DFT results

HfSe4Ta, 2D sheet, uniaxially strained in-plane by -2%, normal to a shortest lattice vector by PBEsol → density of states within about 0.2 eV of the Fermi energy 0.374 states/eV per atom
tetragonal Li6S8SnW (space group P-42m) by r2SCAN (remark: doubtful: the gap is so narrow that the bands may be inverted) → hole effective mass (harmonic mean over directions) 1.930 m₀
rhombohedral Au2Br3 (space group R-3c) by PW91 → computed band gap 0.0 eV
rhombohedral C8PbSi7 (space group R3m) by PET-OMAD-S (machine-learned potential) → cell volume per atom 11 Å³/atom
FeZn13 (space group C2/m), -0.8% biaxial strain in the (001) plane by PBEsol → density of states within about 0.4 eV of the Fermi energy 0.285 states/eV per atom, mean in-plane stress (negative in compression) -1.574 GPa
tetragonal Co2Cu3Ni3 (space group P4mm) by EAM (force field) → bulk modulus 149 GPa
monoclinic Ge2NiPdPt2Si2 (space group Pm) by r2SCAN (remark: doubtful: it includes the strain energy of another functional's geometry) → ΔEf -0.5 eV atom⁻¹
monoclinic ordered Mg0.5Zn0.5WO4 (space group P2), under uniaxial strain of +2.4% in the [001] direction by HSE06@PBE → computed band gap 5.0 eV
YPd2Si2 (space group I4/mmm) by PBEsol → density of states within about 0.2 eV of the Fermi energy 0.486 states/eV per atom
rhombohedral Cl3HgSr (space group R3c) by PBEsol → density of states within about 0.2 eV of the Fermi energy 0.360 states/eV per atom
tetragonal BaGeK2O4 (space group I-4), at 6 GPa by PBEsol → electron effective mass m* 0.42 m₀
cubic AgLu2Tl (space group Fm-3m), at 3 GPa by r2SCAN → density of states within about 0.2 eV of the Fermi energy 0.519 states/eV per atom, average band velocity magnitude at EF 3.963 10⁵ m/s